First-principles data

r²SCAN predicts that P on N's site next to interstitial Ga in wurtzite GaN [P63mc] (net spin 1 μB at charge +2 and 0 μB at charge +1) (remark: one charge is never the lowest (negative U); such values missed their lab check) has a PL FWHM (0 K, hole capture, initial charge +1) of 0.36 eV.
r²SCAN gives volume diffusion of N in fcc Ag (remark: this method missed its lab check) an interstitial N hop barrier of 0.63 eV.
TASK on r2SCAN geometries gives cubic ZnS (F-43m) with Br on 3.12% of the S sites (8.0×10²⁰ cm⁻³) (periodic array of neutral dopants, at the undoped r2SCAN lattice, no spin-orbit coupling) (remark: not checked against measurements) a M_rms·V_cell for dopant scattering of electrons (q = 0.58 Å⁻¹, states 1.17 eV from E_c) of 44 eV Å³.
r²SCAN predicts that Cl at the (20-21)[1-210] symmetric tilt grain boundary in hcp Ru (substituting for Ru 1.2 Å from the boundary plane, one solute atom per 0.72 nm²) (remark: this method missed its lab check) has an E_seg vs. substitutional solute in bulk Ru (E_seg < 0: segregation favored) of -1.48 eV.
RPBE gives interstitial O at the Σ75 (3 4̄ 0)/(2 1̄1 10) 52.2° asymmetric grain boundary in CsCl-type NiAl (MLIP stability rank 128/141 (rank 1 most stable), solute coverage 0.81 atoms/nm²) (remark: not checked against measurements; counted from an added atom in the bulk, though it's lower there on a host's site; may depend on the cell's size) a segregation energy from an interstitial site in bulk NiAl (negative if bound) of -0.12 eV.
harmonic transition-state theory on rev-vdW-DF2 predicts that the reaction N(CH3)2* → CH3NCH2* + H* on Si-terminated NbSi2(10-12) precovered with 5.9 N per nm² (1.53 nm² cell) (remark: this method missed its lab check on clean surfaces' barriers; the surface itself rearranges; the layer rearranges into a lower form than its reference; the layer has a lower arrangement that the search missed; the barrier may be too low, as DFT didn't follow the whole path) has a log10 of the site-normalized backward rate constant in s⁻¹ at unit coverages, 300 °C of 2.9.
PBEsol predicts that scandium and hydrogen co-doped monoclinic Hf₀.₅Zr₀.₅O₂ (P21/c) with cation-site and anion-site dopant fractions of 3.12% and 1.56% respectively (no applied stress, one SQS realization with cell contents Zr₁₆Hf₁₅ScO₆₃H) (remark: not checked against measurements) has a shortest lattice parameter of the pseudocubic cell of 5.114 angstrom, an intermediate-length cell edge in the pseudocubic setting of 5.188 angstrom and a largest pseudocubic lattice parameter of 5.283 angstrom.
r2SCAN+rVV10 predicts that the band of the umbrella of CH3 bonded to C (one mode per cell) at the reacting site after the step O-SiMe3* + ZnEt2 → O-ZnEt* + SiMe3Et (earlier: SiMe3(NMe2) binds at O-H and loses NMe2 as HNMe2) on α-cristobalite SiO₂(101) surface with 4.9 single silanol groups per nm² (A_cell = 1.6 nm²) (remark: not checked against measurements; the product may have lower forms) has an out-of-plane IR intensity per cell of 0.4 km/mol.
transition-state theory on PBEsol with r2SCAN+rVV10's prefactor predicts that a single Hf adatom on Rh(100) (remark: the same calculation in r2SCAN+rVV10 missed its lab check on barriers) has a single-path hopping rate in the most favourable direction at 25 °C of 1.3e-05 s⁻¹, a single-path hopping rate in the most favourable direction at 100 °C of 0.036 s⁻¹, a single-path hopping rate in the most favourable direction at 250 °C of 300 s⁻¹ and a single-path hopping rate in the most favourable direction at 400 °C of 45000 s⁻¹.
ωB97M-V//r2SCAN+rVV10 gives the ligand transfer F* + SiHCl(CH3)2 → Cl* + SiHF(CH3)2, which hands Cl to a top Hf atom (originally bonded to 6 F) on a-HfOF₂ (A = 1.39 nm² per surface cell) (remark: r2SCAN+rVV10 missed its lab check on barriers; a higher saddle may lie on the way; one site of one small amorphous model; the barrier may be largely the molecule's release from another site) an E_a from the adsorbed state of 1.04 eV, an energy of the TS referenced to the separated reactants of 0.02 eV and a reverse barrier from the adsorbed products of 0.87 eV.
r²SCAN gives a •In≡P2O dangling bond with an added Cl, near the HfO₂/InP(001) interface with In termination (in the InP layer, 1.0 Å from its lower cation-terminated (001) boundary with HfO₂ (interface 2)) (remark: one site in one model; the site was built around H, so may be tight; a lower structure may be missing; the passivant also bonds to other atoms; not checked against measurements) an energy released on binding a free Cl atom when E_F lies at the top of the InP valence band of 2.51 eV, an energy cost of removing the bound Cl as a free atom with E_F at mid-gap of InP of 2.70 eV and a binding energy relative to an isolated Cl atom with the Fermi level at the conduction band minimum of InP (positive = bound) of 3.20 eV.
PBEsol at r2SCAN's lattice gives the (Hᵢ + Hf_Al) complex in aluminum nitride (AlN) (charge 0, Cs symmetry, local vibrational mode: the highest of 3, mainly a stretch of Hf-H) a harmonic frequency of 1816 1/cm.
HSE06-D3//r2SCAN+rVV10 gives Si(OEt)4 adsorbed on aminated monoclinic HfO2(001), with 3.8 bridging NH2 and 3.8 bridging OH per nm² (adsorbed as the whole molecule, 0.95 per square nanometre) (remark: not checked against measurements; the surface is metastable, as it has a lower form) an adsorption energy (negative if bound) of -1.58 eV.
PBEsol ΔSCF on r2SCAN+rVV10 geometries predicts that a surface Mo atom (bonded to 2 O and 10 Mo, and to Cl of the adsorbate; 1.1 Å below the adsorbate-free surface's top heavy atom; one of 2 alike) beside intact adsorbed WCl5 on Mo(110) with half a monolayer of O adsorbed at three-fold hollows in a (2×1) pattern (0.89 nm⁻² coverage) (remark: its lab check passed, but had no case like this; partly dissociated, with a bond stretched by over 18%; at best metastable, as a reacted form is lower) has a Mo 3d5/2 BE (vs. E_F, one-point calibration to experiment) of 228.22 eV and a Mo 3d5/2 binding energy shift relative to the substrate peak of 0.32 eV.
ωB97M-V/SMD//B3LYP-D4 gives the Si-N cleavage reaction in silicon nitride wet etching by aqueous HF₂⁻ (model cluster SiF₃-N(SiH₃)₂) (no added explicit water, 1 mol L⁻¹ etchant, associative reaction path) (remark: this method missed its lab check; with so few waters the barrier may be far off; ωB97M-V's Si-N barriers are far below those from measured etch rates) an in vacuo electronic energy contribution to the free energy of activation at 25 °C of 98.7 kJ/mol, an implicit solvation contribution to the free energy barrier at 25 °C of -44.8 kJ/mol, a ZPE part of the Gibbs barrier (25 °C) of -6.2 kJ/mol, a thermal enthalpy contribution to the Gibbs free energy of activation at 25 °C of -2.7 kJ/mol and an entropy term (-TΔS) of the free energy barrier at 25 °C of 7.4 kJ/mol.
DD-RSH-CAM gives Ga_Ti in rutile titania [P4₂/mnm] (remark: a charge may not be stable; this method missed its lab check) a charge-state transition level (+1/0) referenced to the VBM of 0.88 eV.
PBEsol on HSE06 geometries gives the (Zr_Al + Hf_Al) complex in α-aluminium oxide (charge -1, spin 1/2, about C1 symmetry, nucleus: Al with 6 O at 1.82 to 1.99 Å, 3.5 Å from the atom with the most spin) (remark: the isotropic part lacks core polarization) a ²⁷Al isotropic hyperfine coupling constant of 29.1 MHz and a ²⁷Al anisotropic hyperfine constant b (A∥ = a + 2b) of 0.48 MHz.
HSE06 predicts that interstitial O near the interface of Al2O3 on GaN(0001) (5.1 Å into the amorphous Al2O3 from interface 2, the N face, (000-1), of GaN against Al2O3, bonded to 2 Al + 1 O at charge 0, bonded to 3 Al at charge -2) (remark: one site in one model) has a net spin moment of the cell at charge 0 of 0.00 μB, a shortest bond length of the O atom, to O, charge state 0 of 1.459 angstrom and an IAO partial charge on O (charge state 0) of -0.43 e.
HSE06 predicts that oxygen vacancy near the a-La₂O₃/a-HfO₂ interface (interface 1, depth 4.9 Å into a-La₂O₃, 4 lanthanum neighbors) (remark: one site in one model; the glass itself may hold the carrier; this method missed its lab check; includes rebonding) has a Franck–Condon (vertical) transition level from charge 0 to -1, above E_v of a-La₂O₃ of 4.90 eV, an E(q = -1, geometry of q = 0) − E(q = -1, relaxed geometry) of 0.53 eV, a Franck–Condon (vertical) transition level from charge -1 to 0, above E_v of a-La₂O₃ of 3.76 eV, an E(q = 0, geometry of q = -1) − E(q = 0, relaxed geometry) of 0.61 eV and a configuration coordinate displacement ΔQ for the 0/-1 transition of 4.1 amu^½ Å.
r²SCAN gives an unsupported Ø 0.92 nm nanowire with [100] axial orientation, made of tetragonal Al3 Ru2 [I4/mmm] (15 atoms/cell, cell formula Al₉Ru₆, 300 K, I ∥ wire axis) (remark: not checked against measurements; another spin state competes) a ballistic conductance G_b of 6.38 G₀, a ballistic conductance per unit cross-sectional area of 0.750 ×10¹⁵ S/m², a ballistic conductance per area normalized to the bulk value of 1.54 and a conductivity ratio σ/σ_bulk assuming equal, constant relaxation times of 1.16.
HSE06 on r2SCAN geometries predicts that an O atom (bonded to 2 In and 2 Ga; 2.54 Å from the defect) at interstitial H (charge +1; as a hydroxyl; nearest metals Ga at 2.3 Å, Ga at 2.5 Å, In at 2.8 Å, Ga at 2.8 Å and In at 3.3 Å) in amorphous indium gallium oxide with an atomic In:Ga ratio of 1:5 (remark: such values missed their lab check; a learned potential made the glass; includes a lasting rearrangement of the glass) has a C_Q(¹⁷O) of 3.52 MHz.
r2SCAN-D4//ωB97X-D3(BJ) gives gas-phase oxidative addition of CH₄ at Ru(cod)(CO)₂ to form RuH(CH₃)(cod)(CO)₂ (cod: 1,5-cyclooctadiene) (remark: the same calculation in ωB97M-V missed its lab check on activation energies) an enthalpy barrier at 298 K with respect to the free reactants on the singlet potential energy surface of 66.8 kJ/mol.
HSE06 predicts that a substitutional vanadium impurity at the Si site in sinoite (disilicon dinitride oxide) (charge -2, spin 3/2, about C1 symmetry, nucleus: V with 1 O at 1.92 Å and 3 N at 2.04 to 2.05 Å, part of the defect and with the most spin) has a Voronoi atomic spin population ρ of 2.621 electrons, a s-projected spin magnetization within the atom's PAW sphere of 0.018 electrons, a PAW-sphere p spin population of the atom of 0.028 electrons and a d-orbital spin population in the atom's PAW sphere of 2.498 electrons.
r²SCAN gives an O atom (neighbours Ga at 1.84 Å (which has 3 O), Ga at 1.87 Å (4 O), Zn at 2.09 Å (4 O); 2.07 Å from the defect) at an O vacancy holding one H (charge +1; as H on metal; the missing O was bonded to 2 Ga and 1 Zn; nearest metals Ga at 1.5 Å, Ga at 2.1 Å, Zn at 2.3 Å, Ga at 3.3 Å and Ga at 3.4 Å) in amorphous gallium zinc oxide with an atomic Ga:Zn ratio of 1:1 (remark: not checked against measurements; a learned potential made the glass; without the cell's charged background, about 0.2 eV higher per unit of positive charge; with the core hole its sign may differ) an initial-state O 1s core-level binding energy shift relative to the O average in the defect-free film of 0.17 eV and an initial-state O 1s core-level binding energy shift relative to the same atom in the defect-free structure of 0.70 eV.